DFT results

Within DFT-HSE06, SnCa6O8 (space group P63/mmc) is found to have a total magnetic moment per atom of 0.0 μB per atom. Within r2SCAN+rVV10, BiSc2Te (space group Pbcm) is found to have a total magnetic moment per atom of 0.0 μB per atom. Within DFT-r2SCAN, MoMgCa2O6 (space group P21/c) is found to have a total magnetic moment per atom of 0.0 μB per atom. Within r2SCAN+rVV10, Be3ZnMgSe3S2 (space group Cmc21) is found to have a total magnetic moment per atom of 0.0 μB per atom. Within DFT-r2SCAN, RhCa2H6 (space group Fm-3m) is found to have a total magnetic moment per atom of 0.0 μB per atom. CsRbNaTlF6 (space group F-43m) was studied in DFT-r2SCAN, where its total magnetic moment per atom equals 0.0 μB per atom. Within r2SCAN+rVV10, W2Li6Te3Se4 (space group C2) is found to have a total magnetic moment per atom of 0.0 μB per atom. Within r2SCAN+U, V3Ba2O8 (space group Pba2) is found to have a total magnetic moment per atom of 0.2 μB per atom. Hf2InGeTe2 (space group P63/mmc) was studied in r2SCAN+rVV10, where its total magnetic moment per atom equals 0.0 μB per atom. Within DFT-r2SCAN, Ti6BAs2 (space group P-62m) is found to have a total magnetic moment per atom of 0.0 μB per atom. Within DFT-r2SCAN, Sr4BaNaGeSe5 (space group Amm2) is found to have a total magnetic moment per atom of 0.0 μB per atom. Within DFT-r2SCAN, Sc2ZnSe4 (space group P63mc) is found to have a total magnetic moment per atom of 0.0 μB per atom. Within DFT-HSE06, B3As2O6F3 (space group R-3c) is found to have a total magnetic moment per atom of 0.0 μB per atom. V8TaSn2GdO28 (space group P-1) was studied in DFT-r2SCAN (remark: the magnetic order is undecided), where its total magnetic moment per atom equals 0.2 μB per atom. ZnSrBaTeO6 (space group F-43m) was studied in r2SCAN+rVV10, where its total magnetic moment per atom equals 0.0 μB per atom. Within DFT-r2SCAN, MgSiP2 (space group Pmc21) is found to have a total magnetic moment per atom of 0.0 μB per atom.